Simulation summary

- Cu (space group #225), Mg on Cu's site at the coherent twin boundary on (111): RPBE on r2SCAN geometries (remark: not checked against measurements) segregation energy at the site closest to the fault plane (negative = bound) -0.025 eV
- Ag (space group #225), Pb on Ag's site at the top of the slip by 1/6[11-2] on (111): r2SCAN meta-GGA (remark: not checked against measurements) segregation energy at the site closest to the fault plane (negative = bound) -0.076 eV, Δγ per 1% of sites (dilute random solution estimate) -1.8 mJ/m²
- N substituting for one Ir atom at a depth of 0.8 Å in Si-terminated IrSi(011), axes b < a < c, N relaxes off the site: RPBE on rescaled rev-vdW-DF2 geometries (remark: the same calculation in rev-vdW-DF2 missed its lab check on pure metals; run without spin, though it may be magnetic; reference state: a whole plane shifted sideways, so it may depend on the slab's size) solute segregation energy (zero at the corresponding site 3.5 Å deep, negative where this site is more stable) -0.09 eV
- InAs (space group F-43m), C on In's site at the coherent twin boundary on (111), a rotation twin, charge +1: PBEsol on r2SCAN geometries (remark: not checked against measurements) dopant segregation energy at the site closest to the fault plane, taken from the side of the polar fault with the lower dopant energy, negative values meaning segregation is favored 0.032 eV, minimum segregation energy over sites near the planar fault, for the side of the polar fault on which the defect has the lower energy, negative if bound to the fault -0.042 eV
- TiN (space group #225), Si on N's site at the top of the slip by 1/2[1-10] on (110): PBEsol on r2SCAN geometries (remark: not checked against measurements) segregation energy at the site closest to the fault plane (negative = bound) -1.136 eV
- Ir (space group Fm-3m), Bi on Ir's site at the top of the slip by 1/6[11-2] on (111): PBEsol on r2SCAN geometries (remark: not checked against measurements) segregation energy at the site closest to the fault plane (negative = bound) -0.553 eV
- C replacing one Ni atom in the topmost atomic layer of the Ni-terminated (100) surface of δ-Ni2Si, axes b < a < c, C relaxes off the site: rev-vdW-DF2 (remark: this method missed its lab check on pure metals) solute segregation energy (zero at the corresponding site 4.4 Å deep, negative where this site is more stable) -1.65 eV
- AlN (space group #186), Y on Al's site at the prismatic stacking fault on (11-20), with a shift of 1/2[1-101], charge 0: r2SCAN meta-GGA (remark: not checked against measurements) segregation energy at the site closest to the fault plane (negative = bound) -0.539 eV